Simulation summary

According to r²SCAN, an isolated O solute atom in Hf4NbC5 (hafnium niobium carbide) (No. 166) has a heat of solution of O on C's site of -4.53 eV, a heat of solution of O on C's site at saturation of 0.19 eV and a change of volume by one atom of O on C's site of -1.1 Å³. According to r²SCAN, an isolated O solute atom in Nb5C2 (niobium carbide) (No. 15) has a heat of solution of O on C's site of -4.81 eV, a heat of solution of O on C's site at saturation of -0.37 eV and a change of volume by one atom of O on C's site of -1.7 Å³.